Simulation summary

compound, space group, system, method, remark, result
UNiGa, P6̄2m, "(112̄1) surface plane, top layer 2 Ni, then 2 U", DFT-r2SCAN, -, WF 3.2 eV
rhombohedral YOF, R3̄m, "Vac_Y migration, ion charge: 3, path: the easiest that leads in all three directions", r²SCAN on a learned potential's paths, -, E_m (3D) 3.86 eV
Hg₂Ge₂As₃P, C2, "(100) surface plane, top layer half a layer of As, then HgGe", r²SCAN+rVV10, -, mean in-plane tensile surface stress 1.2 N/m
LaAg(SeO₄)₂, P1̄, "(010) surface plane, top layer O, then O and AgO", DFT-r2SCAN, -, E_surf 0.3 J m-2
h-BN, P63/mmc, B on N's site next to a vacancy of N, DFT-r2SCAN, B_N–v_N(-2) has rearranged away from the named sites, "E_bind (B_N⁻ + Vac_N⁻ ⇌ (B_N–Vac_N)²⁻, energy cost of separating the pair) 1.01 eV"
2H-MoS2, P63/mmc, Se on S's site next to W on Mo's site, DFT-HSE06, shallow levels aren't counted, charge state with the lowest formation energy at every E_F in the gap 0 e
LaHPo, P-6m2, Ti on La's site, r²SCAN with HSE06 band edges, -, ε(+/0) − E_v 1.42 eV; E_c − ε(+/0) 0.82 eV; ε(0/−) − E_v 1.75 eV; E_c − ε(0/−) 0.48 eV
alpha-Al₂O₃, -, gallium-for-aluminum substitution neighboring a magnesium-for-aluminum substitution, DFT-r2SCAN, some electrons of Ga_Al–Mg_Al(-3) may be the host's own, ε(−/3−) − E_v 7.10 eV